Calculated properties

Within HSE, a Ga atom (bonded to 3 N at 1.88 to 1.89 Å; 2.3 Å from the defect's centre; 1.1 Å into the Al0.25Ga0.75N from the interface at the metal face (0001) of Al0.25Ga0.75N) at an N vacancy (charge +3; 1.2 Å into the amorphous Si3N4 from the interface at the metal face (0001) of Al0.25Ga0.75N) in a stack of Al₀.₂₅Ga₀.₇₅N with Si₃N₄ films on its polar faces (remark: one small model of the interface) is found to have a ground-state IAO charge of Ga of 0.91 e.

A Ga atom (bonded to 4 N at 1.93 to 2.01 Å; 2.0 Å from the defect's centre; 1.5 Å into the GaN from the interface at the N face (000-1) of GaN) at an N dangling bond (backed by three Ga) (charge +1; 0.9 Å into the GaN from the interface at the N face (000-1) of GaN) in a stack of HfO₂-covered GaN(0001) was studied in HSE (remark: one small model of the interface; the defect has rebonded away from its first site), where its ground-state IAO charge of Ga equals 0.83 e.